formula  case  functional  remark  bond length F-O (to the surface) [Å]  hydrogen-bond length from H to its acceptor (accepted from O) [Å]  height above the adsorbate-free surface's top heavy atom [Å]
α-quartz SiO2(0001) with 9.7 geminal silanols per nm²  F atom (bonded to O of the surface; accepting an H bond from O) of reacted F2 (split into FHO (with OH from the slab, with no bond to the surface) and F (on Si)), coverage 0.70 per nm²  r²SCAN+rVV10  other products may be lower  1.44  1.83  1.9